[MACE-MPA-0 (machine-learned potential)] Cd6S5Te in #156, (0001)-plane biaxial strain: -2.25%: E_strain = 6.885 meV/atom, average of the two in-plane principal stresses (tension taken as positive) = -1.784 GPa